Ta5Ru3 (P4/mmm) was studied in MACE-MPA-0 (machine-learned potential), where its enthalpy of formation equals -0.31 eV/atom.
Sn2GeSi2C (Cm) was studied in r2SCAN meta-GGA (remark: doubtful: the cell and its end members may not have kept one structure), where its enthalpy of mixing ΔH_mix from the Cm end members Ge3Si2C and Sn3Si2C equals 51.67 meV/atom.
Within r2SCAN meta-GGA, a (010)-oriented Ni3K2S4 surface (Fddd) (5.0 Å film) is found to have a CBM depth below vacuum of 3.31 eV.
NbTi5 (P2/m) was studied in HSE06 hybrid DFT, where its near-Fermi-level density of states (DOS, window half-width ≈ 0.4 eV) equals 1.027 states/eV per atom.